Calculated properties

GdAu2Ga2 [No. 129] by PBE+U => formation energy per atom -0.61 eV/atom
Li3Pt [No. 225] by DFT-PBE => DOS near EF (about ±0.2 eV) 0.317 states/eV per atom, mean Fermi velocity ⟨vF⟩ 6.350 10⁵ m/s
chalcopyrite CdSiAs2 by PET-OMat-S (machine-learned potential) (remark: without LO-TO splitting) => highest phonon wavenumber at q = 0 (without LO–TO splitting) 369 1/cm
L10 NiPd, P4/mmm ordering, 67% unlike pairs by DFT-PBEsol => DOS near EF (about ±0.4 eV) 1.517 states/eV per atom, degree of spin polarisation around EF -55.16 %, largest on-site spin moment 0.734 Bohr magnetons, energy measured from that of the P4/mmm ordering with an unlike-pair fraction of 22% 4.589 meV atom⁻¹